According to r2SCAN meta-GGA, Er2CuB4O10 (P21/c) (at 600 K) has a frequency below which heat is carried (50%) of 65 cm-1 and a frequency below which heat is carried (90%) of 635 cm-1.
At the r2SCAN meta-GGA level, tetragonal Al2GeS (I-42d) (at 600 K) shows a frequency below which heat is carried (50%) of 54 cm-1 and a frequency below which heat is carried (90%) of 134 cm-1.
According to r²SCAN+U, monoclinic CrFO4S (C2/c) (at 600 K) has a frequency below which heat is carried (50%) of 79 cm-1 and a frequency below which heat is carried (90%) of 385 cm-1.
At the r²SCAN+U level, monoclinic As2Fe2H2O10Pb (C2/m) (at 300 K) shows a frequency below which heat is carried (50%) of 55 cm-1 and a frequency below which heat is carried (90%) of 259 cm-1.
According to r2SCAN meta-GGA, orthorhombic NS3Tb3 (Pnma) (at 300 K) has a frequency below which heat is carried (50%) of 47 cm-1 and a frequency below which heat is carried (90%) of 137 cm-1.
At the r²SCAN+rVV10 level, tetragonal As2BaGe2 (P4_2mc) (at 300 K) shows a frequency below which heat is carried (50%) of 27 cm-1 and a frequency below which heat is carried (90%) of 82 cm-1.
According to r2SCAN meta-GGA, monoclinic lanthanum dititanate (C2/m) (at 300 K) has a frequency below which heat is carried (50%) of 56 cm-1 and a frequency below which heat is carried (90%) of 244 cm-1.
According to r2SCAN meta-GGA, monoclinic NaO6PuSr2 (P2_1/c) (at 600 K) has a frequency below which heat is carried (50%) of 47 cm-1 and a frequency below which heat is carried (90%) of 462 cm-1.
At the r2SCAN meta-GGA level, 2H-CuAlO2 (P63/mmc) (at 600 K) shows a frequency below which heat is carried (50%) of 161 cm-1 and a frequency below which heat is carried (90%) of 436 cm-1.
According to r²SCAN+U+rVV10, monoclinic Br4CrLi (P2/m) (at 300 K) has a frequency below which heat is carried (50%) of 48 cm-1 and a frequency below which heat is carried (90%) of 114 cm-1.
According to r²SCAN+rVV10, orthorhombic AlBa2LaTe5 (Cmc2_1) (at 300 K) has a frequency below which heat is carried (50%) of 31 cm-1 and a frequency below which heat is carried (90%) of 88 cm-1.
According to r²SCAN+rVV10, monoclinic Ag2Ba3S4 (C2/m) (at 300 K) has a frequency below which heat is carried (50%) of 33 cm-1 and a frequency below which heat is carried (90%) of 109 cm-1.
At the r²SCAN+U level, BiMnVO5 (P-1) (at 600 K) shows a frequency below which heat is carried (50%) of 39 cm-1 and a frequency below which heat is carried (90%) of 240 cm-1.
At the r2SCAN meta-GGA level, orthorhombic AgCuIn2S8Sn2 (Imm2) (at 300 K) shows a frequency below which heat is carried (50%) of 32 cm-1 and a frequency below which heat is carried (90%) of 136 cm-1.
At the r²SCAN+rVV10 level, monoclinic Ba6PdSe5 (C2/m) (at 600 K) shows a frequency below which heat is carried (50%) of 41 cm-1 and a frequency below which heat is carried (90%) of 89 cm-1.
At the r²SCAN+rVV10 level, rhombohedral KPt2Se3 (R-3m) (at 300 K) shows a frequency below which heat is carried (50%) of 27 cm-1 and a frequency below which heat is carried (90%) of 90 cm-1.